DFT results

Q: What does r2SCAN-D4/SMD//B3LYP-D4 give for Si–N bond cleavage in SiF₃-NHBH₂ (a cluster model of SiBN) by HF in aqueous solution (3 extra explicit H2O, [etchant] = 1 M, associative pathway) (remark: this method missed its lab check; the change with temperature is unreliable; ωB97M-V's Si-N barriers are far below those from measured etch rates)?
A: The log10 k (Eyring, per bond, k in s⁻¹, 80 °C, 1 M etchant) is 6.2.